First-principles data

At the transition-state theory on r2SCAN+rVV10 level, the reaction O-SiH(NMe2)2* + O3 → O-Si(NMe2)2(OOOH)* (oxidant's insertion; following O-H* + SiH(NMe2)3 → O-SiH(NMe2)2* + HNMe2; the grafted Si is bonded to one O of the surface) on SiO₂(101) surface (α-cristobalite) bearing 4.9 OH/nm² as single silanols (1.63 nm² supercell) (remark: not checked against measurements; one determinant describes ozone poorly) shows a log10 of the rate of crossing the barrier in s⁻¹ (from the gas at 1 Torr, per free site, 300 °C) of 4.7, a log10 of the rate of crossing the barrier in s⁻¹ (from the gas at 1 Torr, per free site, 400 °C) of 4.5, a log10 of the rate constant of crossing the barrier in s⁻¹ (from the adsorbed state, 100 °C) of 9.1, a log10 of the rate constant of crossing the barrier in s⁻¹ (from the adsorbed state, 200 °C) of 10.1, a log10 of the rate constant of crossing the barrier in s⁻¹ (from the adsorbed state, 300 °C) of 10.8 and a log10 of the rate constant of crossing the barrier in s⁻¹ (from the adsorbed state, 400 °C) of 11.3.

At the transition-state theory on HSE06-D3(BJ)//r2SCAN+rVV10 level, the reaction SiH4(g) + Cl* → H* + SiH3Cl(g) (exchange with a surface group; the two bonds swap partners) at a surface Si atom on Cl-covered Si(001)-2×1, strained by −3.0% in its plane (2.22 nm² cell) (remark: not checked against measurements) shows a log10 of the rate of crossing the barrier in s⁻¹ (from the gas at 1 Torr, per free site, 400 °C) of -8.6, a log10 of the rate of crossing the barrier in s⁻¹ (from the gas at 1 Torr, per free site, 600 °C) of -5.9, a log10 of the rate of crossing the barrier in s⁻¹ (from the gas at 1 Torr, per free site, 800 °C) of -4.2 and a log10 of the rate of crossing the barrier in s⁻¹ (from the gas at 1 Torr, per free site, 1000 °C) of -3.0.

At the transition-state theory on RPBE//r2SCAN+rVV10 level, the reaction Si2H6(g) → SiH3* + SiH3* (dissociative adsorption; the two halves go to neighbouring atoms of two dimers in one row) at whichever two nearby dimer atoms give the lowest path (bare Ge and bare Ge) on clean 2×1 two-atomic-layer Ge film on Si(001) (2.36 nm² supercell) (remark: r2SCAN+rVV10 missed its lab check on barriers) shows a log10 of the rate of crossing the barrier in s⁻¹ (from the gas at 1 Torr, per free site, 400 °C) of -7.7, a log10 of the rate of crossing the barrier in s⁻¹ (from the gas at 1 Torr, per free site, 600 °C) of -5.6, a log10 of the rate of crossing the barrier in s⁻¹ (from the gas at 1 Torr, per free site, 800 °C) of -4.2 and a log10 of the rate of crossing the barrier in s⁻¹ (from the gas at 1 Torr, per free site, 1000 °C) of -3.2.